{"formula": "orthorhombic Hf9BiSi5", "sg": "Amm2, no. 38", "case": "middle pair", "xc": "PET-OMat-S (machine-learned potential)", "interaction energy of the pair (negative for attraction) [eV]": -0.350}
{"formula": "cubic Ni3Ga7", "sg": "Im-3m, no. 229", "case": "Ni-site Fe, substitution level 1/12", "xc": "r2SCAN", "lattice constant a [Å]": 8.367, "mean distance from the doped site to its 9 nearest neighbours [Å]": 2.431, "change in volume per atom [%]": 0.289}
{"formula": "BaCa2MgSi2O8", "sg": "P-3", "case": "Sb substituting for Si, 1 in 6", "xc": "r2SCAN", "lattice constant a [Å]": 5.472, "lattice constant c [Å]": 6.862, "mean distance from the doped site to its 4 nearest neighbours [Å]": 1.951, "change in volume per atom [%]": 2.679}
{"formula": "ScHfN2", "sg": "P4/mmm", "case": "(110) surface, 11.2 Å film", "xc": "optB86b-vdW", "theoretical band gap [eV]": 0.00}
{"formula": "cubic BaNbO3", "case": "O-site N, substitution level 1/24", "xc": "PBEsol+DMFT", "largest lasting moment of a d shell in the paramagnet [μB]": 0.181, "largest instantaneous moment of a d shell [μB]": 1.482}
{"formula": "tetragonal V2Pt3Zn", "sg": "P4/mmm, no. 123", "xc": "PBEsol", "lowest optical phonon at the zone centre (negative if imaginary) [cm⁻¹]": 67.03}
{"formula": "Ga5NAs4", "sg": "Imm2", "case": "(100) surface, 5.8 Å film", "xc": "HSE06", "remark": "doubtful: it includes the strain energy of another functional's geometry", "surface energy [J/m2]": 0.64}
{"formula": "orthorhombic Sn2SSe3", "sg": "Pmn2_1, no. 31", "case": "2D form, 1L", "xc": "rev-vdW-DF2", "formation energy [eV/atom]": -0.30}
{"formula": "tetragonal VCo4Al5 (110) surface", "sg": "P4/mmm, no. 123", "case": "film thickness 5.9 Å", "xc": "PBEsol", "remark": "doubtful", "theoretical band gap [eV]": 0.00}
{"formula": "orthorhombic CaPd2Sn (100) surface", "sg": "Pna2_1, no. 33", "case": "film thickness 3.7 Å", "xc": "PBEsol", "work function [eV]": 3.35}
{"formula": "tetragonal W2CoPt (100) surface", "sg": "I4/mmm, no. 139", "case": "film thickness 7.5 Å", "xc": "HSE03+SOC", "theoretical band gap [eV]": 0.00}
{"formula": "tetragonal Ba2GeO4 (001) surface", "sg": "I4/mmm, no. 139", "case": "film thickness 6.5 Å", "xc": "r2SCAN", "theoretical band gap [eV]": 2.39}
{"formula": "tetragonal Sr2Au4AgSn3", "sg": "P-4m2, no. 115", "case": "neutral Au-on-Sn antisite (4-fold site), cell size N_atoms = 30", "xc": "PBEsol", "density of states within about 0.4 eV of the Fermi level [states/eV per atom]": 0.404}
{"formula": "NbV2", "sg": "Fd-3m", "case": "W substituting for Nb, 1 in 8", "xc": "optB88-vdW", "density of states within about 0.4 eV of the Fermi level [states/eV per atom]": 1.206}
{"formula": "BaLaSb", "sg": "I4/mmm", "xc": "r2SCAN+SOC", "density of states within about 0.4 eV of the Fermi level [states/eV per atom]": 1.053}
{"formula": "tetragonal Sr2Pd4AuGa3", "sg": "P-4m2, no. 115", "xc": "r2SCAN+SOC", "remark": "doubtful: it includes the strain energy of another functional's geometry", "formation energy [eV/atom]": -0.71}